Calculated properties

N on O's site in a stack of amorphous HfO2 between TiN(001) electrodes with 5.2 more O per nm², 2.1 Å from the electrode's outer plane at interface 1, at a site bonded to 1 Hf + 1 Ti, 8.6×10¹³ per cm² by r2SCAN meta-GGA (remark: one site in one model; not checked against measurements) -> E_f(EF,electrode) relative to molecular N₂ and molecular O₂ 4.19 eV